crystal & functional & remark & d(Al)_min at the bottom of the step [Å] & size of the Hirshfeld local spin moment at the step foot [μB] \\
\hline
single Pd adatom at an A step (with a square microfacet) of Al(111) & r²SCAN+rVV10 & the adatom is metastable, as it's lower once it enters or rearranges the surface & 2.43 & 0.00 \\